DFT results

1. Y4NiTe3 [Cmmm]: r2SCAN+rVV10 magnetization M 0.00 Bohr magnetons per atom
2. monoclinic Cs2HgI4 (cesium mercury iodide) [P2_1/m]: r2SCAN+rVV10 second-order elastic constant C44 4.7 GPa, second-order elastic constant C55 6.0 GPa, second-order elastic constant C66 1.5 GPa, second-order elastic constant C15 -4.7 GPa, second-order elastic constant C25 0.9 GPa, second-order elastic constant C35 3.1 GPa
3. monoclinic intermetallic Ca3Zn4In2 [C2/m]: DFT-r2SCAN interband part of Im ε(ω) at a photon energy of 3 eV 6.3, interband part of Im ε(ω) at a photon energy of 5 eV 4.7
4. tetragonal intermetallic SrInSn2 [P4/mmm]: DFT-r2SCAN second-order elastic constant C11 60.2 GPa, second-order elastic constant C12 31.4 GPa, second-order elastic constant C13 20.4 GPa, second-order elastic constant C33 101 GPa, second-order elastic constant C44 18.7 GPa, second-order elastic constant C66 17.9 GPa